Within DFT (r2SCAN), an In atom (bonded to 5 O; 3.66 Å from the defect) at an O vacancy (charge 0; the missing O was bonded to 2 In and 2 Zn; nearest metals In at 1.5 Å, Zn at 2.3 Å, In at 2.3 Å, Zn at 3.3 Å and Ga at 3.4 Å) in low-density amorphous InGaZnO4 (5.24 g/cm³) (remark: not checked against measurements; a learned potential made the glass; with the core hole its sign may differ) is found to have an initial-state In 1s core-level binding energy shift relative to the In average in the defect-free film of -0.17 eV and an initial-state In 1s core-level binding energy shift relative to the same atom in the defect-free structure of -0.02 eV.